Calculated properties

Task: estimate the PET-OMat-S (machine-learned potential) result for Ni7Cu (Fm-3m) (on the lattice of Pd7Cu).
Answer: wavenumber of the lowest-lying optical phonon at the Brillouin zone centre (negative if imaginary) 53.14 cm⁻¹

Q: What does TASK give for Be2HgSSe2 (Cmc21)?
A: The theoretical Eg (direct) is 2.873 eV.

Task: estimate the r2SCAN meta-GGA result for Al2Ge2O7 (C2/m).
Answer: volumetric mass density 4.401 g cm⁻³, ⟨dNN⟩ 1.768 Å, cell parameter a 5.970 Å, length of lattice vector b 8.292 Å, length of lattice vector c 4.853 Å and conventional unit-cell parameter β 102.2 deg

Q: What does DFT (PBEsol) give for Ga2AlB2P5 (R3m)?
A: The Debye temperature ΘD from the average sound velocity is 564.5 K.

Task: estimate the PET-OMat-S+D3(BJ) (machine-learned potential) result for InNbO4 (Cmcm).
Answer: average κL at 300 K 9.312 W/(m·K) and orientation-averaged phonon thermal conductivity at 300 K for isotopically pure material 9.320 W/(m·K)

Q: What does DFT (PBEsol) give for Sc5AgSe8 (F-43m)?
A: The formation enthalpy is -1.49 eV/atom.

Q: What does r2SCAN meta-GGA give for HgS (Pmmn)?
A: The theoretical E_gap is 0.31 eV.
In experiments on HgS (cinnabar (alpha), P3121), the band gap is 2.1 eV (direct).

Task: estimate the DFT (PBEsol) result for MgLu2SnO6 (R-3).
Answer: formation enthalpy -2.83 eV/atom

Task: estimate the TM result for Ca4PbO5 (I4/m).
Answer: me* 0.87 m₀

Q: What does HSE06 hybrid DFT give for NaLuPo2 (R-3m)?
A: The theoretical Eg (direct) is 2.065 eV.

Q: What does HSE06 hybrid DFT give for ordered AgMg0.5Zn0.5As (P-4m2) (remark: without LO-TO splitting)?
A: The ω_max(Γ) is 236 cm⁻¹.

Q: What does DFT (PBEsol) give for ordered Zn0.5Cd0.5HOF (Pm)?
A: The transverse elastic wave velocity in the polycrystal is 2.091 km/s and the Debye temperature ΘD from the average sound velocity is 325.6 K.